Relaxed structures from a DFT study of these cases:
- cleavage on the (10-10) plane of HfSe2 (P-3m1); 1T polytype
- the (10-10) surface of HfSe2 (P-3m1); 1T polytype, cut between atomic planes 1.08 Å apart, with Se outermost on both sides

They can include metastable forms, forms that only their symmetry keeps from distorting, and reference structures, such as a clean host or a free molecule. Many lattices were held, and may come from another functional. Learned potentials proposed many of the starting structures, and made any amorphous part.

A slab (5 Hf and 10 Se atoms), relaxed in r2SCAN+rVV10 with the first 3 atoms held:
15
Lattice="3.7491 0 0 0 6.2153 0 0 0 27.7" pbc="T T F"
Se 0 1.559 12.744
Hf 1.874 0 13.826
Se 0 4.657 14.908
Se 0 1.253 6.003
Hf 1.874 0.266 7.42
Se 0 4.749 8.371
Se 1.874 1.653 9.566
Hf 0 6.193 10.574
Se 1.874 4.659 11.655
Se 1.874 1.557 15.997
Hf 0 0.023 17.078
Se 1.874 4.564 18.086
Se 0 1.467 19.281
Hf 1.874 5.951 20.232
Se 0 4.963 21.649

A slab (10 Hf and 20 Se atoms), relaxed in r2SCAN+rVV10 with the first 6 atoms held:
30
Lattice="3.7491 0 0 0 12.4306 0 0 0 27.7" pbc="T T F"
Se 0 1.559 12.744
Se 0 7.774 12.744
Hf 1.875 0 13.826
Hf 1.875 6.215 13.826
Se 0 4.657 14.908
Se 0 10.872 14.908
Se 0 1.275 6.01
Se 0 7.49 6.01
Hf 1.875 0.279 7.422
Hf 1.875 6.495 7.422
Se 0 4.76 8.366
Se 0 10.975 8.366
Se 1.875 1.663 9.571
Se 1.875 7.878 9.571
Hf 0 6.2 10.572
Hf 0 12.415 10.572
Se 1.875 4.664 11.653
Se 1.875 10.879 11.653
Se 1.875 1.551 15.999
Se 1.875 7.767 15.999
Hf 0 0.015 17.079
Hf 0 6.23 17.079
Se 1.875 4.552 18.081
Se 1.875 10.768 18.081
Se 0 1.456 19.286
Se 0 7.671 19.286
Hf 1.875 5.936 20.23
Hf 1.875 12.151 20.23
Se 0 4.94 21.642
Se 0 11.156 21.642

A slab (10 Hf and 20 Se atoms), relaxed in r2SCAN+rVV10 with the first 6 atoms held:
30
Lattice="3.7491 0 0 0 12.4306 0 0 0 29.8" pbc="T T F"
Se 0 1.558 13.826
Se 0 7.774 13.826
Hf 1.874 0 14.908
Hf 1.874 6.215 14.908
Se 0 4.656 15.991
Se 0 10.871 15.991
Se 0 0.087 6.761
Se 1.874 8.962 7.268
Hf 1.874 11.647 8.227
Hf 0 8.066 8.888
Se 0 5.554 9.103
Se 0 10.554 9.873
Se 1.874 1.204 10.17
Se 1.874 8.043 10.956
Hf 0 6.145 11.603
Hf 0 0.041 11.669
Se 1.874 4.622 12.651
Se 1.874 10.931 12.812
Se 1.874 7.714 17.005
Se 1.874 1.592 17.166
Hf 0 6.173 18.147
Hf 0 0.069 18.214
Se 1.874 10.602 18.86
Se 1.874 5.011 19.647
Se 0 8.091 19.944
Se 0 0.661 20.714
Hf 0 10.579 20.928
Hf 1.874 6.998 21.589
Se 1.874 9.683 22.549
Se 0 6.127 23.056

A slab (10 Hf and 20 Se atoms), relaxed in r2SCAN+rVV10 with the first 6 atoms held:
30
Lattice="3.7491 0 0 0 12.4306 0 0 0 27.7" pbc="T T F"
Se 0 1.559 12.744
Se 0 7.774 12.744
Hf 1.875 0 13.826
Hf 1.875 6.215 13.826
Se 0 4.657 14.908
Se 0 10.872 14.908
Se 0 1.221 5.995
Se 0 7.476 5.999
Hf 1.875 0.248 7.422
Hf 1.875 6.487 7.417
Se 0 4.752 8.359
Se 0 10.953 8.386
Se 1.875 1.651 9.559
Se 1.875 7.867 9.567
Hf 0 6.187 10.572
Hf 0 12.414 10.574
Se 1.875 4.651 11.641
Se 1.875 10.882 11.666
Se 1.875 7.721 15.932
Se 1.875 1.583 16.063
Hf 0 0.067 17.132
Hf 0 6.181 17.062
Se 1.875 10.605 17.778
Se 1.875 5.021 18.569
Se 0 8.096 18.871
Se 0 0.667 19.625
Hf 0 10.581 19.85
Hf 1.875 7.002 20.514
Se 1.875 9.696 21.473
Se 0 6.139 21.984
